Q: What does DFT-PBEsol give for indium arsenate (space group I41/a, #88)?
A: The lowest optical phonon at the zone centre (negative if imaginary) is 119.6 cm⁻¹, the mean electronic relative permittivity is 4.832 and the long-wavelength refractive index (mean over directions) is 2.198.

Task: estimate the DFT-PBEsol result for Na5H4F (space group R-3m, #166).
Answer: lowest optical phonon at the zone centre (negative if imaginary) 72.92 cm⁻¹, mean electronic relative permittivity 2.916, long-wavelength refractive index (mean over directions) 1.708 and birefringence (extraordinary less ordinary index) -0.041

Task: estimate the DFT-r2SCAN result for RbSnAlF6 (space group P1, #1) (fixed CsSnAlF6 cell) (remark: doubtful).
Answer: lowest optical phonon at the zone centre (negative if imaginary) 21.30 cm⁻¹, mean electronic relative permittivity 2.211 and long-wavelength refractive index (mean over directions) 1.487

Q: What does DFT (LDA) give for V3Mo5 (space group Im-3m, #229)?
A: The lowest optical phonon at the zone centre (negative if imaginary) is 186.7 cm⁻¹.

Task: estimate the DFT-r2SCAN result for alpha-quartz silica (space group P3221, #154) (+2% equibiaxial strain in (0001)).
Answer: lowest optical phonon at the zone centre (negative if imaginary) 118.3 cm⁻¹, mean lattice thermal conductivity at 300 K 4.839 W/(m K), lattice thermal conductivity across the c axis at 300 K 4.056 W/(m K), lattice thermal conductivity along the c axis at 300 K 6.405 W/(m K) and mean lattice thermal conductivity at 300 K with a single isotope of each element 4.850 W/(m K)
As measured, unstrained SiO2 (low quartz, P3121) has a thermal conductivity of 6.5 W/(m K) (single crystal, in the basal plane, 298 K). As measured, unstrained SiO2 (low-quartz, P3121) has a thermal conductivity of 7.6 W/(m K) (298 K, average over crystal directions). As measured, unstrained SiO2 (quartz, P3121) has a thermal conductivity of 12 W/(m K) (along c, normal conditions).

Task: estimate the DFT-PBEsol result for AgCu2Br4 (space group I-4, #82).
Answer: lowest optical phonon at the zone centre (negative if imaginary) 39.15 cm⁻¹

Task: estimate the PET-OMAD-S (machine-learned potential) result for alpha-silver gallium oxide (space group R-3m, #166) ([11-20] axis strained uniaxially by -1%).
Answer: lowest optical phonon at the zone centre (negative if imaginary) 79.24 cm⁻¹

Task: estimate the DFT-r2SCAN result for Mg2PbSiSb4 (space group I-4, #82) (-0.8% equibiaxial strain in (001)).
Answer: lowest optical phonon at the zone centre (negative if imaginary) 41.65 cm⁻¹

Task: estimate the HSE06+D3(BJ) result for Hf3S3Se2Te (space group R3).
Answer: lowest optical phonon at the zone centre (negative if imaginary) 61.34 cm⁻¹

Task: estimate the PET-MAD-S 1.6 (machine-learned potential) result for matlockite-type BaFCl (space group P4/nmm) (+2.4% shear strain between [001] and [110]).
Answer: lowest optical phonon at the zone centre (negative if imaginary) 80.36 cm⁻¹

Q: What does SevenNet-0 (machine-learned potential) give for ZrPd5Ga (space group P4/mmm, #123)?
A: The lowest optical phonon at the zone centre (negative if imaginary) is 79.90 cm⁻¹.

Task: estimate the DFT-r2SCAN result for ordered Si0.5Ge0.125Sn0.375 (space group Cm, #8) ([100] axis strained uniaxially by -1%).
Answer: lowest optical phonon at the zone centre (negative if imaginary) 62.26 cm⁻¹

Task: estimate the HSE03 result for MnP-type palladium monosilicide (space group Pnma, #62).
Answer: lowest optical phonon at the zone centre (negative if imaginary) 91.28 cm⁻¹

Task: estimate the EAM (force field) result for Ti2PtAl3 (space group R-3m, #166) (remark: doubtful: it relaxed to a cell whose proportions differ from the given one's by over 8%).
Answer: lowest optical phonon at the zone centre (negative if imaginary) -63.24 cm⁻¹

Q: What does DFT-PBEsol give for ZrAuZn4 (space group P6/mmm, #191)?
A: The lowest optical phonon at the zone centre (negative if imaginary) is 67.69 cm⁻¹.

Task: estimate the DFT-PBEsol result for full-Heusler Fe2GaV (-1.5% equibiaxial strain in (001)).
Answer: lowest optical phonon at the zone centre (negative if imaginary) 211.5 cm⁻¹

Task: estimate the DFT-PBEsol result for Ir3Si (space group P4/mmm, #123).
Answer: lowest optical phonon at the zone centre (negative if imaginary) 59.49 cm⁻¹

Task: estimate the DFT (LDA) result for D022 niobium trialuminide.
Answer: lowest optical phonon at the zone centre (negative if imaginary) 174.4 cm⁻¹

Task: estimate the DFT-HSE06 result for ordered Ge0.625Si0.375 (space group R3m, #160).
Answer: lowest optical phonon at the zone centre (negative if imaginary) 63.29 cm⁻¹

Task: estimate the DFT (LDA) result for Ca2SbI (space group R-3m).
Answer: lowest optical phonon at the zone centre (negative if imaginary) 57.40 cm⁻¹

Task: estimate the rVV10 result for TlCdFBr2 (space group P21/m) (+0.5% biaxial strain in the (001) plane).
Answer: lowest optical phonon at the zone centre (negative if imaginary) 34.52 cm⁻¹

Task: estimate the DFT-r2SCAN result for Li2Mg2TlGaO6 (space group C2) (+1.5% biaxial strain in the (001) plane).
Answer: lowest optical phonon at the zone centre (negative if imaginary) 121.8 cm⁻¹, mean electronic relative permittivity 4.048 and long-wavelength refractive index (mean over directions) 2.012

Task: estimate the SevenNet-0 (machine-learned potential) result for PbO2 (space group C2/m) (at 12 GPa).
Answer: lowest optical phonon at the zone centre (negative if imaginary) 66.00 cm⁻¹

Task: estimate the DFT-HSE06 result for Hf3Pb (space group Pm-3m).
Answer: lowest optical phonon at the zone centre (negative if imaginary) 89.91 cm⁻¹